Relaxed structures from a DFT study of these cases:
- Hf(NO3)4 adsorbed on a full inhibitor layer of butanethiol (bound by BuSH → C4H9S* + ½ H2; 6.1 per nm²) on bare W(110)
- the reaction Hf(NO3)4 → HfN4O12* (with its ring open) at a full inhibitor layer of butanethiol (bound by BuSH → C4H9S* + ½ H2; 6.1 per nm²) on bare W(110)
- the reaction [C4H9S]* + Hf(NO3)4 → NO3* + [C4H9S]Hf(NO3)3 at a full inhibitor layer of butanethiol (bound by BuSH → C4H9S* + ½ H2; 6.1 per nm²) on bare W(110)
- Hf(NO3)4 adsorbed on a full inhibitor layer of butanethiol (bound by BuSH → C4H9S* + ½ H2; 6.1 per nm²), less one molecule per cell, on bare W(110)
- the reaction Hf(NO3)4 → HfN4O12* (with its ring open) at a full inhibitor layer of butanethiol (bound by BuSH → C4H9S* + ½ H2; 6.1 per nm²), less one molecule per cell, on bare W(110)
- the reaction [C4H9S]* + Hf(NO3)4 → NO3* + [C4H9S]Hf(NO3)3 at a full inhibitor layer of butanethiol (bound by BuSH → C4H9S* + ½ H2; 6.1 per nm²), less one molecule per cell, on bare W(110)

They can include metastable forms and reference structures, such as a clean host or a free molecule. Learned potentials proposed many of the starting structures, and made any amorphous part.

A slab (C36H81HfN4O12S9W84), relaxed in r2SCAN+rVV10 with the first 42 atoms held:
227
Lattice="12.9382 0 0 -5.9863 11.47 0 0 0 35" pbc="T T F"
W 3.862 0.273 6
W 11.586 0.819 6
W 6.373 1.365 6
W 1.159 1.912 6
W 8.883 2.458 6
W 3.669 3.004 6
W -1.545 3.55 6
W 6.179 4.096 6
W 0.965 4.643 6
W 8.69 5.189 6
W 3.476 5.735 6
W -1.738 6.281 6
W 5.986 6.827 6
W 0.772 7.374 6
W 8.497 7.92 6
W 3.283 8.466 6
W -1.931 9.012 6
W 5.793 9.558 6
W 0.579 10.104 6
W -4.635 10.651 6
W 3.09 11.197 6
W 0 0 8.235
W 7.724 0.546 8.235
W 2.51 1.092 8.235
W 10.235 1.639 8.235
W 5.021 2.185 8.235
W -0.193 2.731 8.235
W 7.531 3.277 8.235
W 2.317 3.823 8.235
W 10.042 4.37 8.235
W 4.828 4.916 8.235
W -0.386 5.462 8.235
W 7.338 6.008 8.235
W 2.124 6.554 8.235
W -3.09 7.101 8.235
W 4.635 7.647 8.235
W -0.579 8.193 8.235
W 7.145 8.739 8.235
W 1.931 9.285 8.235
W -3.283 9.832 8.235
W 4.441 10.378 8.235
W -0.772 10.924 8.235
W 3.857 0.275 10.447
W 8.878 2.466 10.449
W 3.683 2.997 10.443
W -4.624 10.651 10.445
W 11.587 0.818 10.484
W 6.383 1.352 10.452
W 1.163 1.913 10.497
W -1.544 3.556 10.501
W 6.17 4.102 10.457
W 0.97 4.638 10.492
W 8.691 5.186 10.457
W 3.471 5.739 10.507
W -1.75 6.288 10.452
W 5.988 6.83 10.477
W 0.752 7.361 10.484
W 8.489 7.92 10.453
W 3.275 8.449 10.472
W -1.925 9.01 10.451
W 5.791 9.562 10.497
W 0.578 10.097 10.465
W 3.104 11.205 10.493
W 7.712 0.548 12.62
W 2.519 1.097 12.621
W 5.021 2.163 12.633
W -0.205 2.709 12.617
W 7.521 3.266 12.627
W 10.036 4.368 12.628
W 4.852 4.897 12.623
W -3.1 7.097 12.622
W -0.593 8.203 12.638
W 7.162 8.746 12.61
W -3.277 9.821 12.629
W 4.393 10.292 12.637
W -0.79 10.924 12.64
W 2.355 3.779 12.745
W 7.338 5.995 12.657
W 2.116 6.605 12.676
W 1.889 9.288 12.665
W 10.196 1.639 12.772
W -0.433 5.481 12.777
W 4.639 7.612 12.809
W -5.959 11.434 12.762
S 11.253 0.243 14.438
S 0.671 4.118 14.444
S 9.053 3.061 14.512
S 4.23 3.429 14.539
S -1.568 6.883 14.516
S 6.573 7.368 14.523
S 0.785 10.623 14.479
S -4.145 11.098 14.51
S 3.325 6.81 14.754
H 3.675 0.581 15.738
H 6.849 1.207 15.742
H 2.475 8.9 15.701
H 6.197 4.005 15.779
H 9.064 5.07 15.831
H 8.419 8.178 15.836
H -1.444 8.885 15.841
C 7.232 0.205 15.96
H 8.325 0.24 15.97
C 2.61 0.502 15.978
H 2.186 1.51 15.994
C 5.136 4.133 16.015
C 9.517 4.089 16.009
H 10.605 4.201 15.978
H 4.9 5.199 16.027
C -1.057 7.877 16.019
H 0.036 7.919 15.997
C 3.203 8.154 16.027
C 7.34 8.17 16.02
H 4.19 8.628 16.029
H 6.983 9.204 16.019
C 11.666 0.838 16.154
H -0.184 0.913 16.15
H 11.247 1.844 16.187
C 1.052 4.701 16.17
H 2.14 4.782 16.182
H 0.635 5.707 16.199
H 0.937 2.828 17.232
H 7.936 3.32 17.238
H 7.339 6.398 17.233
H -2.697 7.226 17.243
H -3.188 10.205 17.182
H 5.59 10.433 17.208
H -0.423 11.074 17.171
C 0.672 11.089 17.235
H 4.084 11.328 17.213
H 5.056 2.399 17.287
H 3.616 3.392 17.343
C 4.711 3.44 17.294
C 9.026 3.432 17.284
H -0.556 3.753 17.254
C 0.535 3.845 17.302
C -1.601 7.256 17.291
H 5.857 7.325 17.32
C 6.949 7.423 17.279
H 0.983 10.042 17.329
C -3.643 11.201 17.255
C 5.171 11.442 17.284
H 9.425 2.413 17.356
H -1.276 6.212 17.364
H 1.812 7.297 17.435
C 2.877 7.548 17.384
H -4.721 11.028 17.368
H 3.411 6.596 17.495
H 3.946 0.616 18.389
H 6.744 1.428 18.401
H 2.76 9.425 18.443
C 7.099 0.394 18.474
C 2.868 0.453 18.493
H 8.193 0.461 18.483
H 2.423 1.453 18.542
C 5.233 4.163 18.533
C 9.413 4.22 18.533
H 6.323 4.251 18.471
H 10.501 4.359 18.548
H 4.857 5.193 18.524
H 8.989 5.229 18.468
C -1.158 8.017 18.538
C 7.44 8.113 18.548
H 8.531 8.213 18.511
H 4.326 8.658 18.507
H -1.491 9.058 18.462
C 11.527 0.596 18.632
C 0.945 4.47 18.637
H -0.062 8.06 18.559
C 3.251 8.452 18.552
H 7.053 9.138 18.572
H -0.32 0.681 18.703
H 11.15 1.625 18.661
H 2.037 4.568 18.663
H 0.556 5.494 18.685
H 0.865 2.664 19.844
H 7.883 3.401 19.841
C 4.837 3.482 19.835
C 8.966 3.546 19.824
C 0.466 3.681 19.844
H 7.419 6.358 19.829
H -2.766 7.362 19.848
C -1.674 7.395 19.83
C 7.024 7.378 19.815
H -2.961 10.17 19.771
C -3.412 11.166 19.779
H -0.462 11.178 19.807
C 0.629 11.237 19.775
H 3.922 11.169 19.766
C 5.007 11.291 19.828
H 5.231 2.464 19.892
H 9.431 2.563 19.937
H 3.75 3.412 19.937
H -0.624 3.61 19.872
H -1.314 6.37 19.949
H 5.934 7.305 19.881
C 2.9 7.838 19.9
H 1.015 10.221 19.889
H 5.45 10.294 19.89
H -4.487 11.034 19.923
H 3.39 6.869 20.028
H 1.823 7.672 19.991
H 2.959 0.235 20.647
H 6.942 0.346 20.641
H 5.211 4.028 20.703
H 9.242 4.138 20.696
H 7.382 7.891 20.708
H -1.349 7.964 20.703
H 3.208 8.48 20.727
H 11.22 0.339 20.758
H 0.793 4.157 20.771
O -0.841 2.146 22.309
O 2.109 2.116 22.321
O -5.589 11.214 22.302
O -4.34 9.407 22.413
O -1.641 4.191 22.478
N -4.678 10.466 22.849
N -0.945 3.309 22.883
O 3.979 3.036 23.027
N 2.925 2.527 23.25
Hf 0.613 1.37 23.745
O -0.195 3.395 23.936
O -4.174 11.012 23.909
O 2.455 2.313 24.435
O 11.801 0.458 24.668
N 12.216 0.665 25.886
O 0.431 1.261 25.903
O 11.613 0.347 26.858

A slab (C36H81HfN4O12S9W84), relaxed in r2SCAN+rVV10 with the first 42 atoms held:
227
Lattice="12.9382 0 0 -5.9863 11.47 0 0 0 35" pbc="T T F"
W 3.862 0.273 6
W 11.586 0.819 6
W 6.373 1.365 6
W 1.159 1.912 6
W 8.883 2.458 6
W 3.669 3.004 6
W -1.545 3.55 6
W 6.179 4.096 6
W 0.965 4.643 6
W 8.69 5.189 6
W 3.476 5.735 6
W -1.738 6.281 6
W 5.986 6.827 6
W 0.772 7.374 6
W 8.497 7.92 6
W 3.283 8.466 6
W -1.931 9.012 6
W 5.793 9.558 6
W 0.579 10.104 6
W -4.635 10.651 6
W 3.09 11.197 6
W 0 0 8.235
W 7.724 0.546 8.235
W 2.51 1.092 8.235
W 10.235 1.639 8.235
W 5.021 2.185 8.235
W -0.193 2.731 8.235
W 7.531 3.277 8.235
W 2.317 3.823 8.235
W 10.042 4.37 8.235
W 4.828 4.916 8.235
W -0.386 5.462 8.235
W 7.338 6.008 8.235
W 2.124 6.554 8.235
W -3.09 7.101 8.235
W 4.635 7.647 8.235
W -0.579 8.193 8.235
W 7.145 8.739 8.235
W 1.931 9.285 8.235
W -3.283 9.832 8.235
W 4.441 10.378 8.235
W -0.772 10.924 8.235
W 6.379 1.353 10.443
W 8.876 2.465 10.448
W -4.615 10.649 10.441
W 3.858 0.27 10.455
W 11.592 0.822 10.482
W 1.164 1.902 10.461
W 3.662 2.994 10.469
W -1.539 3.554 10.506
W 6.161 4.099 10.454
W 0.961 4.627 10.478
W 8.691 5.186 10.462
W 3.472 5.755 10.489
W -1.741 6.286 10.48
W 5.986 6.833 10.484
W 0.757 7.358 10.478
W 8.495 7.916 10.465
W 3.276 8.455 10.474
W -1.928 9.007 10.453
W 5.783 9.552 10.483
W 0.58 10.097 10.468
W 3.102 11.204 10.49
W 7.716 0.551 12.62
W 5.026 2.163 12.638
W 7.515 3.262 12.63
W 2.341 3.786 12.632
W 10.01 4.384 12.617
W 4.845 4.893 12.621
W -3.093 7.106 12.646
W -0.576 8.212 12.622
W 7.158 8.766 12.61
W -0.779 10.919 12.644
W 6.945 11.464 12.628
W 2.507 1.081 12.683
W -0.155 2.737 12.678
W 7.322 5.994 12.662
W 2.1 6.559 12.668
W 1.904 9.295 12.676
W -3.3 9.853 12.654
W 4.387 10.31 12.655
W 10.193 1.648 12.756
W -0.387 5.44 12.821
W 4.626 7.633 12.816
S 11.342 0.26 14.402
S 9.024 3.103 14.519
S 4.151 3.411 14.512
S -1.45 6.971 14.499
S 6.564 7.382 14.512
S 0.823 10.666 14.5
S 3.311 6.717 14.733
S -3.857 11.117 14.674
S -0.402 3.836 14.776
H 6.773 1.261 15.737
H 6.177 3.897 15.697
H 8.375 0.498 15.821
H 3.986 0.706 15.848
H 1.644 4.689 15.804
H 8.648 5.089 15.789
H 2.148 8.56 15.832
H -0.427 8.728 15.839
C 7.301 0.321 15.928
H 10.36 4.591 15.888
H 8.425 7.967 15.892
H 1.471 2.933 15.974
C 0.941 3.888 16.047
C 5.13 4.054 15.977
C 9.327 4.249 15.969
H 4.928 5.126 16.015
C 7.351 8.127 16.028
H 7.155 9.201 15.984
C -0.734 7.704 16.063
C 3.016 7.95 16.086
H 3.896 8.599 16.11
H -2.029 10.415 16.073
C -2.641 11.32 16.071
H -0.152 0.736 16.209
C 11.694 0.709 16.171
H 0.163 7.098 16.209
H 11.312 1.728 16.257
H -2.479 8.364 17.129
H 5.538 10.243 17.102
H 4.044 11.163 17.092
H 5.069 2.316 17.242
H 6.983 6.392 17.237
C -1.676 7.627 17.246
C 5.128 11.253 17.218
H 1.98 0.944 17.315
H 9.679 2.633 17.338
H 8.023 3.196 17.31
C 4.738 3.361 17.266
C 9.063 3.538 17.277
H -2.161 6.645 17.278
C 6.808 7.474 17.283
H 5.719 7.603 17.325
H 1.45 10.195 17.347
H -0.119 10.976 17.299
C 0.958 11.169 17.263
C 2.555 0.009 17.357
H 3.647 3.337 17.352
C 0.281 4.069 17.404
H -0.196 5.057 17.449
H 3.615 6.39 17.431
H 1.889 6.635 17.367
C 2.845 7.17 17.382
H -4.172 10.671 17.424
H -0.535 3.341 17.509
C 7.345 0.576 18.448
H 8.421 0.776 18.403
H 6.86 1.553 18.351
H 6.412 4.118 18.397
H 10.416 4.734 18.436
H 8.781 5.358 18.389
H 1.707 2.92 18.525
C 5.321 4.071 18.487
C 9.363 4.433 18.475
H 2.036 4.641 18.523
H 4.983 5.113 18.482
H 8.528 7.928 18.488
C 7.441 8.046 18.548
H -0.413 8.836 18.509
C 11.434 0.319 18.617
H 4.142 0.812 18.568
C 1.229 3.904 18.586
C -0.93 7.871 18.559
C 2.941 8.027 18.637
H 3.9 8.553 18.627
H 2.171 8.803 18.612
H 7.255 9.126 18.587
H -1.993 10.538 18.638
C -2.573 11.466 18.615
H 12.52 0.416 18.731
H 11.031 1.335 18.706
H -0.141 7.116 18.659
H 3.812 10.767 19.609
H -2.603 8.604 19.735
H 5.363 9.938 19.749
C 4.886 10.921 19.732
C 4.939 3.418 19.809
C 9.081 3.764 19.812
H 7.143 6.314 19.823
C 6.921 7.384 19.817
C -1.834 7.829 19.784
C 1.003 11.433 19.797
C 2.583 0.116 19.884
H 2.004 1.044 19.894
H 5.326 2.399 19.881
H 3.853 3.367 19.921
H 8.038 3.447 19.895
C 0.495 4.036 19.912
H -2.339 6.863 19.87
C 2.802 7.22 19.921
H 5.837 7.495 19.903
H 1.486 10.463 19.935
H -0.074 11.278 19.89
H 9.705 2.877 19.951
H -0.272 3.264 20.01
H -0.003 5.008 19.989
H 3.547 6.421 19.969
H 1.817 6.754 19.994
H -4.117 10.762 19.969
H 7.305 0.608 20.62
H 9.287 4.441 20.641
H 5.336 3.979 20.658
H 7.373 7.822 20.709
H -1.263 7.981 20.701
H 5.051 11.384 20.704
H 3.206 0.108 20.78
H 1.177 3.945 20.762
H 2.932 7.849 20.804
O 0.268 0.519 22.022
O 11.666 2.091 21.985
O -0.035 6.267 22.36
O -1.796 4.951 22.495
N -0.386 1.346 22.584
N -0.584 5.303 22.802
O 9.143 3.147 22.914
O 7.767 1.475 23.277
N 8.805 2.026 23.472
O -0.038 4.478 23.641
O -0.3 1.612 23.844
Hf 11.135 3.197 23.803
O 9.736 1.572 24.252
O 10.214 4.536 25.252
O -1.282 3.08 25.907
N -2.073 4.044 26.267
O -2.189 4.432 27.381

A slab (C36H81HfN4O12S9W84), relaxed in r2SCAN+rVV10 with the first 42 atoms held:
227
Lattice="12.9382 0 0 -5.9863 11.47 0 0 0 35" pbc="T T F"
W 3.862 0.273 6
W 11.586 0.819 6
W 6.373 1.365 6
W 1.159 1.912 6
W 8.883 2.458 6
W 3.669 3.004 6
W -1.545 3.55 6
W 6.179 4.096 6
W 0.965 4.643 6
W 8.69 5.189 6
W 3.476 5.735 6
W -1.738 6.281 6
W 5.986 6.827 6
W 0.772 7.374 6
W 8.497 7.92 6
W 3.283 8.466 6
W -1.931 9.012 6
W 5.793 9.558 6
W 0.579 10.104 6
W -4.635 10.651 6
W 3.09 11.197 6
W 0 0 8.235
W 7.724 0.546 8.235
W 2.51 1.092 8.235
W 10.235 1.639 8.235
W 5.021 2.185 8.235
W -0.193 2.731 8.235
W 7.531 3.277 8.235
W 2.317 3.823 8.235
W 10.042 4.37 8.235
W 4.828 4.916 8.235
W -0.386 5.462 8.235
W 7.338 6.008 8.235
W 2.124 6.554 8.235
W -3.09 7.101 8.235
W 4.635 7.647 8.235
W -0.579 8.193 8.235
W 7.145 8.739 8.235
W 1.931 9.285 8.235
W -3.283 9.832 8.235
W 4.441 10.378 8.235
W -0.772 10.924 8.235
W 3.852 0.281 10.44
W 6.373 1.354 10.433
W 3.703 2.991 10.426
W 1.01 4.627 10.419
W 8.495 7.924 10.398
W 0.556 10.074 10.439
W 3.046 11.207 10.424
W 11.569 0.824 10.522
W 1.142 1.882 10.469
W 8.881 2.474 10.491
W -1.538 3.564 10.486
W 6.17 4.083 10.476
W 8.699 5.206 10.501
W 3.493 5.738 10.525
W -1.72 6.276 10.459
W 5.974 6.832 10.515
W 0.768 7.334 10.506
W 3.258 8.449 10.516
W -1.94 8.986 10.474
W 5.776 9.596 10.518
W -4.66 10.646 10.488
W 2.546 1.112 12.615
W -0.14 2.773 12.635
W 2.33 3.73 12.563
W 7.273 5.911 12.641
W 1.805 9.17 12.639
W -3.296 9.879 12.61
W 4.223 10.436 12.635
W -0.757 10.824 12.587
W 7.678 0.488 12.665
W 10.239 1.669 12.676
W 5.053 2.102 12.698
W 7.597 3.296 12.69
W 10.056 4.44 12.72
W -0.305 5.404 12.66
W -3.229 7.217 12.7
W 7.263 8.661 12.655
W 4.816 4.856 12.818
W 2.15 6.424 12.774
W 4.679 7.734 12.76
W -0.673 8.14 12.76
W 6.877 11.398 12.931
O 6.735 1.826 13.822
O 9.299 0.304 13.975
O 3.275 9.228 14.005
O 5.85 8.809 14.174
N 5.63 10.246 14.211
S -1.677 6.341 14.353
S 11.865 1.646 14.477
S 1.21 4.629 14.512
S 8.15 7.386 14.496
S -4.208 11.246 14.482
S 4.055 6.377 14.581
S 4.277 3.156 14.703
S 8.973 3.489 14.718
S -0.161 9.699 14.651
O 5.25 10.506 15.49
H -2.29 10.219 15.59
O 7.397 0.273 15.784
H 7.402 4.922 15.842
H -4.192 9.225 15.829
Hf 3.202 10.522 15.849
H 1.269 1.586 15.899
H 6.333 2.552 15.864
H 11.183 3.32 15.92
H 5.983 6.513 15.926
C 1.95 0.751 16.043
H 2.965 1.141 16.02
H 9.051 5.498 16.03
H -0.026 6.483 16.031
C -1.293 10.312 16.013
H -1.011 11.365 16.023
C -1.09 2.479 16.129
C 5.451 3.124 16.148
C 8.417 4.617 16.084
H 2.965 4.735 16.093
C -1.091 6.683 16.113
C 4.977 6.871 16.149
H 4.998 7.958 16.124
C -4.255 8.176 16.109
H -0.081 2.86 16.227
C 1.923 4.997 16.246
H -3.246 7.799 16.246
H -1.22 7.757 16.159
H 5.732 4.16 16.333
H 1.837 6.077 16.333
O 2.585 8.428 16.343
N 8.259 0.889 16.455
H 10.354 1.413 17.241
H 4.541 1.478 17.179
H -1.664 4.904 17.192
H -5.287 10.896 17.195
C 11.407 1.674 17.334
H 1.491 3.186 17.296
C -1.73 5.986 17.297
H -2.789 6.222 17.347
C 7.822 7.948 17.331
H 6.918 8.56 17.267
C -4.319 11.404 17.283
H 11.963 0.736 17.391
C 4.727 2.538 17.351
H 3.744 3.01 17.447
H 7.917 2.989 17.377
C 8.528 3.89 17.408
C 1.349 4.26 17.429
H 7.505 6.907 17.358
N 1.935 8.698 17.42
H -0.333 8.991 17.422
C -1.168 9.682 17.391
H -3.557 10.631 17.354
H 9.546 3.519 17.517
H 0.279 4.44 17.499
H 4.589 5.279 17.55
C 4.424 6.354 17.459
H 3.355 6.515 17.483
H -2.055 9.076 17.591
O 1.724 9.92 17.596
O 4.257 10.366 17.713
O 1.549 7.832 18.176
H -0.129 11.31 18.325
C 1.698 0.798 18.54
H 2.606 1.406 18.539
H 0.868 1.497 18.488
H 7.138 5.09 18.523
H 4.934 8.149 18.527
C -0.993 10.673 18.532
H 6.425 2.111 18.581
C 11.628 2.501 18.608
C 5.51 2.706 18.649
H -0.303 2.903 18.59
H 10.975 3.374 18.585
C 8.166 4.731 18.626
H -0.013 6.151 18.585
C -1.059 6.444 18.602
H -1.044 7.53 18.63
H -3.429 7.668 18.635
C 8.6 8.273 18.614
H -3.996 9.302 18.566
H -1.866 11.326 18.57
H 5.824 3.748 18.723
H 3.076 4.43 18.699
C 2.018 4.682 18.745
H 8.783 5.629 18.659
H 6.083 6.85 18.718
C 5.022 7.069 18.667
H 1.981 5.765 18.826
N 3.852 10.75 18.926
O 9.023 0.186 19.013
C 1.607 0.025 19.848
H 11.963 0.823 19.949
C 11.43 1.774 19.93
C 4.763 2.352 19.93
H 7.786 3.027 19.927
C 8.322 3.976 19.941
C -1.696 5.947 19.894
C 7.853 8.091 19.93
H 6.92 8.657 19.946
H 0.1 9.368 19.866
C -0.807 9.976 19.872
O 4.362 10.171 19.871
H -5.264 10.857 19.872
H 4.472 1.304 19.968
H 1.478 2.992 20.026
H 3.859 2.952 20.046
C 1.425 4.081 20.013
H -1.723 4.861 19.956
H -2.717 6.308 20.025
C 4.395 6.686 20.001
H 3.342 6.968 20.047
H -3.504 10.862 20.01
H 10.381 1.565 20.13
H 9.368 3.745 20.14
H 0.382 4.365 20.147
H 7.613 7.046 20.129
H -1.652 9.318 20.1
H 4.471 5.61 20.191
H 1.54 0.712 20.695
H -1.113 6.31 20.744
H -0.718 10.696 20.687
H -1.121 2.383 20.751
H 5.396 2.546 20.799
H 7.949 4.566 20.782
H 4.906 7.206 20.814
H 8.475 8.449 20.754
H 1.978 4.448 20.881

A slab (C36H81HfN4O12S9W84, net moment 0.8 μB), relaxed in r2SCAN+rVV10 with the first 42 atoms held:
227
Lattice="12.9382 0 0 -5.9863 11.47 0 0 0 35" pbc="T T F"
W 3.862 0.273 6
W 11.586 0.819 6
W 6.373 1.365 6
W 1.159 1.912 6
W 8.883 2.458 6
W 3.669 3.004 6
W -1.545 3.55 6
W 6.179 4.096 6
W 0.965 4.643 6
W 8.69 5.189 6
W 3.476 5.735 6
W -1.738 6.281 6
W 5.986 6.827 6
W 0.772 7.374 6
W 8.497 7.92 6
W 3.283 8.466 6
W -1.931 9.012 6
W 5.793 9.558 6
W 0.579 10.104 6
W -4.635 10.651 6
W 3.09 11.197 6
W 0 0 8.235
W 7.724 0.546 8.235
W 2.51 1.092 8.235
W 10.235 1.639 8.235
W 5.021 2.185 8.235
W -0.193 2.731 8.235
W 7.531 3.277 8.235
W 2.317 3.823 8.235
W 10.042 4.37 8.235
W 4.828 4.916 8.235
W -0.386 5.462 8.235
W 7.338 6.008 8.235
W 2.124 6.554 8.235
W -3.09 7.101 8.235
W 4.635 7.647 8.235
W -0.579 8.193 8.235
W 7.145 8.739 8.235
W 1.931 9.285 8.235
W -3.283 9.832 8.235
W 4.441 10.378 8.235
W -0.772 10.924 8.235
W 3.852 0.282 10.436
W 6.379 1.352 10.44
W 3.704 2.99 10.424
W 1.012 4.627 10.416
W 8.492 7.924 10.396
W 0.559 10.076 10.444
W 3.043 11.209 10.435
W 11.569 0.825 10.524
W 1.142 1.881 10.468
W 8.881 2.473 10.491
W -1.535 3.567 10.484
W 6.168 4.082 10.474
W 8.699 5.207 10.497
W 3.494 5.74 10.526
W -1.721 6.277 10.455
W 5.973 6.831 10.512
W 0.77 7.336 10.508
W 3.257 8.448 10.519
W -1.941 8.986 10.469
W 5.774 9.594 10.515
W -4.662 10.645 10.487
W 2.55 1.114 12.613
W -0.133 2.774 12.632
W 2.334 3.731 12.559
W 7.269 5.909 12.638
W -3.302 9.88 12.609
W 4.228 10.43 12.632
W -0.768 10.825 12.575
W 7.678 0.493 12.713
W 10.241 1.68 12.679
W 5.057 2.096 12.698
W 7.597 3.298 12.684
W 10.068 4.453 12.712
W -0.29 5.4 12.658
W -3.243 7.224 12.693
W -0.685 8.126 12.745
W 7.255 8.654 12.656
W 1.799 9.176 12.66
W 4.817 4.857 12.82
W 2.154 6.425 12.773
W 4.677 7.735 12.767
W 6.888 11.393 12.923
O 6.732 1.853 13.833
O 9.337 0.303 13.947
O 3.293 9.221 13.997
O 5.855 8.808 14.179
N 5.644 10.252 14.208
S -1.693 6.323 14.332
S 11.879 1.641 14.468
S 1.21 4.62 14.507
S 8.149 7.374 14.498
S -4.201 11.252 14.479
S 4.052 6.371 14.583
S -0.176 9.671 14.605
S 4.276 3.148 14.703
S 8.99 3.475 14.683
O 5.286 10.528 15.481
H -2.273 10.219 15.588
O 7.43 0.077 15.672
H 7.41 4.876 15.828
H -4.282 9.241 15.828
H 1.223 1.55 15.923
H 6.32 2.495 15.868
H 11.137 3.277 15.919
H 5.979 6.505 15.926
Hf 3.241 10.511 15.93
H 2.938 1.167 16.026
H 9.055 5.457 16.032
H -0.046 6.455 16.016
C -1.267 10.301 15.992
H -0.96 11.347 15.992
C 1.937 0.741 16.054
C -1.109 2.458 16.126
C 5.451 3.09 16.148
C 8.426 4.573 16.071
H 2.958 4.727 16.089
C -1.11 6.664 16.094
H -1.23 7.739 16.134
H 4.986 7.946 16.137
C 8.658 8.19 16.105
H -0.113 2.872 16.226
C 1.915 4.988 16.242
C 4.972 6.859 16.152
H -3.248 7.872 16.226
H 5.754 4.119 16.335
H 1.825 6.067 16.335
O 2.536 8.435 16.337
N 8.222 0.795 16.443
H 4.512 1.46 17.176
H -1.715 4.896 17.175
H -5.255 10.852 17.214
H 10.36 1.364 17.255
C 11.413 1.643 17.334
C 4.713 2.518 17.35
H 7.921 2.923 17.335
H 1.48 3.169 17.279
C -1.759 5.98 17.28
H -2.812 6.24 17.33
C 7.825 7.913 17.337
H 6.902 8.496 17.295
C -4.297 11.38 17.292
H 11.986 0.716 17.388
H 3.739 3.005 17.447
C 8.535 3.822 17.381
C 1.34 4.242 17.42
H 7.544 6.861 17.357
H -0.287 8.98 17.384
C -1.122 9.67 17.367
H -3.516 10.624 17.354
H 9.551 3.444 17.482
H 0.27 4.425 17.489
H 4.558 5.244 17.517
C 4.419 6.325 17.454
H 3.353 6.512 17.491
N 1.944 8.664 17.462
H -2.007 9.064 17.579
O 1.809 9.872 17.735
O 4.357 10.303 17.749
O 1.544 7.759 18.167
H -0.069 11.294 18.287
H 2.612 1.395 18.543
H 0.872 1.458 18.505
H 7.163 5.028 18.509
C -0.936 10.665 18.503
H -1.806 11.322 18.542
C 1.714 0.772 18.55
H 6.41 2.063 18.565
C 11.639 2.485 18.599
C 5.505 2.671 18.644
H -0.295 2.894 18.562
H 10.981 3.353 18.571
C 8.187 4.657 18.607
H 8.814 5.548 18.643
H -0.034 6.113 18.562
C -1.075 6.424 18.583
H -1.04 7.51 18.613
H -3.406 7.667 18.621
H 4.998 8.08 18.551
C 8.609 8.249 18.612
H -4.013 9.287 18.566
H 5.836 3.709 18.716
H 3.065 4.397 18.693
C 2.009 4.656 18.739
H 6.1 6.74 18.716
C 5.047 6.996 18.673
H 1.978 5.738 18.823
N 4.041 10.639 19.004
O 9.182 0.024 19.187
H 0.147 9.353 19.84
C -0.753 9.971 19.846
C 11.468 1.78 19.935
C 4.76 2.328 19.929
H 7.788 2.955 19.905
C 8.339 3.895 19.918
H -1.764 4.849 19.934
C -1.714 5.935 19.878
C 7.875 8.044 19.931
O 4.67 10.065 19.883
H -5.224 10.827 19.896
C -4.341 11.467 19.858
H 12.022 0.841 19.968
H 4.436 1.29 19.962
H 1.461 2.967 20.02
C 1.413 4.056 20.005
H -2.725 6.317 20.02
C 4.41 6.616 20.002
H 3.363 6.922 20.049
H 6.936 8.598 19.959
H -3.461 10.836 20.003
H 3.877 2.955 20.062
H 9.382 3.647 20.11
H 0.371 4.345 20.14
H 7.65 6.992 20.119
H -1.606 9.325 20.08
H 10.428 1.55 20.15
H 4.46 5.538 20.185
H 1.592 0.683 20.706
H -1.088 2.413 20.74
H -1.116 6.281 20.724
H -0.653 10.695 20.656
H 5.409 2.494 20.792
H 7.982 4.489 20.763
H 4.931 7.119 20.819
H 8.498 8.398 20.755
H 1.967 4.421 20.873
